DFT results

Crystal	Symmetry	System	Method	Result
Ac2FeCrO6	P4/mmm	-	r²SCAN+U	iron 3d occupation number per atom 5.6; occupied Fe 3d band centre relative to the VBM -6.07 eV; chromium 3d occupation number per atom 4.1; occupied Cr 3d band centre relative to the VBM -2.23 eV; actinium 6d occupation number per atom 1.1; occupied Ac 6d band centre relative to the VBM -3.57 eV
YPdAuSn	F-43m	-	r²SCAN	density of states at the Fermi level 0.34 per eV per atom
Cs2UBr5Cl	I4mm	-	r²SCAN+U	ΔEf -1.97 eV atom⁻¹
Zr6RuAs2	P-62m	99Ru Mössbauer spectroscopy	r²SCAN	Ru isomer shift relative to Ru metal 0.32 mm/s; Mössbauer quadrupole coupling of ruthenium 1.24 mm/s; principal component of the electric field gradient at the ruthenium site 16.0 ×10²¹ V/m²; electric field gradient asymmetry η at the ruthenium nucleus 0.00